Computed values

added Cu atom in a-GeSe2, charge +1, mean over cells
functional: r2SCAN+rVV10 on r2SCAN geometries
remark: not checked against measurements; a learned potential made the glass; the guest binds to a flaw of the glass in some cells
Em for migration 10 Å away from the lowest-energy site: 0.86 eV

interstitial Ba atom in organosilicate glass (SiCOH) with 25% CH2 bridges, charge +2, mean over cells
functional: HSE06 on r2SCAN geometries
remark: not checked against measurements; the glass is a bond-switching model
Em for migration 10 Å away from the lowest-energy site: 1.55 eV

added Al atom in a-WO3, charge +3, mean over cells
functional: PBEsol on r2SCAN geometries
remark: not checked against measurements; a learned potential made the glass; a lower path may be missing
Em for migration 10 Å away from the lowest-energy site: 2.56 eV

single Ca interstitial in a-C:H with 36% H content, charge +1, mean over cells
functional: DD-PBE0 on r2SCAN geometries
remark: not checked against measurements; the glass is a bond-switching model; charge or spin leaves the guest in some cells
Em for migration 10 Å away from the lowest-energy site: 1.84 eV

interstitial Zn impurity in carbon-doped silicon oxide (SiCOH) with 2 CH3 per 3 Si, charge 0, mean over cells
functional: DD-PBE0 on r2SCAN geometries
remark: not checked against measurements; the glass is a bond-switching model; a lower path may be missing
Em for migration 10 Å away from the lowest-energy site: 1.21 eV

interstitial Ga impurity in a-Si:H with hydrogen concentration of 10 at.%, charge +1, mean over cells
functional: r2SCAN+rVV10 on r2SCAN geometries
remark: not checked against measurements; a learned potential made the glass; a saddle is unconfirmed; may be too low, as a lower state was found
Em for migration 10 Å away from the lowest-energy site: 2.34 eV

Mo_i in a-SiBCN:H (8% H), charge 0, mean over cells
functional: r2SCAN+rVV10 on r2SCAN geometries
remark: not checked against measurements; the glass is a bond-switching model; the guest binds to a flaw of the glass in some cells; a lower path may be missing; an electronic state is unsure
Em for migration 10 Å away from the lowest-energy site: 4.77 eV

added Ge atom in a-InGaZnO4, charge +4, mean over cells
functional: HSE06 on r2SCAN geometries
remark: not checked against measurements; a learned potential made the glass; a saddle is unconfirmed; a lower path may be missing
Em for migration 10 Å away from the lowest-energy site: 5.35 eV

single Cu impurity in porous organosilicate glass (SiCOH) with methyl groups numbering two-thirds of the Si atoms, charge 0, mean over cells
functional: HSE06 on r2SCAN geometries
remark: not checked against measurements; the glass is a bond-switching model
Em for migration 10 Å away from the lowest-energy site: 0.07 eV

interstitial Li atom in densified a-SiO2, charge +1, mean over cells
functional: r2SCAN+rVV10 on r2SCAN geometries
remark: not checked against measurements; the glass is a bond-switching model
Em for migration 10 Å away from the lowest-energy site: 0.78 eV

one excess K atom in hydrogenated a-SiCN at 39 at.% H, charge +1, mean over cells
functional: PBEsol on r2SCAN geometries
remark: not checked against measurements; the glass is a bond-switching model
Em for migration 10 Å away from the lowest-energy site: 0.79 eV

added Zn atom in a-CaMgSi2O6, charge +2, mean over cells
functional: DD-PBE0 on r2SCAN geometries
remark: not checked against measurements; a learned potential made the glass
Em for migration 10 Å away from the lowest-energy site: 1.97 eV